monoclinic palladium(III) chloride (C2) by DD-r2SCANH with spin-orbit coupling -> calculated band gap 0.89 eV
orthorhombic Ir4KGe2 (Cmmm) by r²SCAN -> calculated band gap 0.00 eV